Computed values

Within r2SCAN meta-GGA, CsCaCO3F [P-6m2] (on the lattice of CsPbCO3F) is found to have a mean nearest-neighbour distance of 1.891 angstrom and an average nearest-neighbor distance at the 8-coordinate Ca site of 2.664 angstrom.

tetragonal Ga2AlP2Bi [I-4m2] (at the lattice parameters of Ga2AlP2Sb) was studied in r2SCAN meta-GGA, where its mean nearest-neighbour distance equals 2.424 angstrom and its average nearest-neighbor distance at the 4-coordinate Bi site equals 2.628 angstrom.

Within r2SCAN meta-GGA, TaAl2 [P6/mmm] (on the lattice of ZrAl2) is found to have a mean nearest-neighbour distance of 2.696 angstrom and an average nearest-neighbor distance at the 14-coordinate Ta site of 3.033 angstrom.

Within r2SCAN meta-GGA, zincblende zinc telluride (under +2.25% shear between [001] and [110]) is found to have a mean nearest-neighbour distance of 2.638 angstrom, a shortest center-to-vertex distance in the Te coordination polyhedron of 2.638 angstrom and a longest center-to-vertex distance in the Te coordination polyhedron of 2.658 angstrom.

orthorhombic ordered GaAs0.4Sb0.6 [Imm2] (at the lattice parameters of Al5As2Sb3) was studied in r2SCAN meta-GGA, where its mean nearest-neighbour distance equals 2.540 angstrom and its average nearest-neighbor distance at the 4-coordinate Ga site equals 2.590 angstrom.

rhombohedral ordered Mg0.4Cd0.4Zn0.2Te [R3m] (under +2.25% shear between [0001] and [1-100]) was studied in DFT (PBEsol), where its mean nearest-neighbour distance equals 2.741 angstrom, its shortest center-to-vertex distance in the Mg coordination polyhedron equals 2.768 angstrom and its longest center-to-vertex distance in the Mg coordination polyhedron equals 2.797 angstrom.

HgSe [P42/mnm] (on the lattice of HgS) was studied in r2SCAN meta-GGA, where its mean nearest-neighbour distance equals 2.524 angstrom and its average nearest-neighbor distance at the 4-coordinate Se site equals 2.578 angstrom.

tetragonal TaAgAl [I4mm] (at the lattice parameters of TaPtAl) was studied in r2SCAN meta-GGA, where its mean nearest-neighbour distance equals 2.684 angstrom and its average nearest-neighbor distance at the 12-coordinate Ag site equals 2.808 angstrom.

Within r2SCAN meta-GGA, Ga2AlAsBi2 [P3m1] (on the lattice of Ga2AlAsSb2) is found to have a mean nearest-neighbour distance of 2.549 angstrom and an average nearest-neighbor distance at the 4-coordinate Bi site of 2.647 angstrom.

Within HSE06 hybrid DFT, rhombohedral ScInS2 [R3m] ((0001) plane strained biaxially by -3.6%, remaining dimensions unchanged) is found to have a mean nearest-neighbour distance of 2.680 angstrom, a shortest center-to-vertex distance in the S coordination polyhedron of 2.548 angstrom and a longest center-to-vertex distance in the S coordination polyhedron of 2.551 angstrom.

Au4Al2Sn3BiSb2 [I-42m] (on the lattice of Au4In2Sn3BiSb2) was studied in r2SCAN meta-GGA, where its mean nearest-neighbour distance equals 2.870 angstrom and its average nearest-neighbor distance at the 4-coordinate Al site equals 2.756 angstrom.

Within r2SCAN meta-GGA, orthorhombic CdBe4S2Se3 [Imm2] (+3% strain along the [010] axis, no transverse cell relaxation) is found to have a mean nearest-neighbour distance of 2.247 angstrom, a shortest center-to-vertex distance in the Cd coordination polyhedron of 2.615 angstrom and a longest center-to-vertex distance in the Cd coordination polyhedron of 2.622 angstrom.